DFT results

Within r2SCAN+rVV10, a free-standing (101) slab of polar orthorhombic (Pca21) Hf0.5Zr0.5O2 with 12 cation layers (polar axis c, Hf and Zr in alternate planes, with 1 × (OH⁻ added on the positive face and H⁺ added on the negative face) per 37 Å² cell) (remark: not checked against measurements) is found to have a mean bond length in cation layer 7 (counted from the polarization's positive face) of 2.140 Å, a mean bond length in cation layer 8 (counted from the polarization's positive face) of 2.139 Å, a mean bond length in cation layer 9 (counted from the polarization's positive face) of 2.140 Å, a mean bond length in cation layer 10 (counted from the polarization's positive face) of 2.139 Å, a mean bond length in cation layer 11 (counted from the polarization's positive face) of 2.134 Å and a mean bond length in cation layer 12 (counted from the polarization's positive face) of 2.071 Å.
Within r2SCAN+rVV10, a free-standing (101) film of 12 cation layers cut from polar orthorhombic (Pca21) HfO2 (polar axis c, bare) (remark: not checked against measurements; it may have no barrier to the lower form; only metastable) is found to have a mean bond length in cation layer 7 (counted from the polarization's positive face) of 2.119 Å, a mean bond length in cation layer 8 (counted from the polarization's positive face) of 2.117 Å, a mean bond length in cation layer 9 (counted from the polarization's positive face) of 2.116 Å, a mean bond length in cation layer 10 (counted from the polarization's positive face) of 2.122 Å, a mean bond length in cation layer 11 (counted from the polarization's positive face) of 2.101 Å and a mean bond length in cation layer 12 (counted from the polarization's positive face) of 2.063 Å.
a free-standing (011) film of 8 cation layers cut from polar orthorhombic (Pca21) ZrO2 (polar axis c, with 1 × (NH2⁻ added on the positive face and H⁺ added on the negative face) per 38 Å² cell) was studied in r2SCAN+rVV10 (remark: not checked against measurements), where its mean bond length in cation layer 7 (counted from the polarization's positive face) equals 2.154 Å and its mean bond length in cation layer 8 (counted from the polarization's positive face) equals 2.095 Å.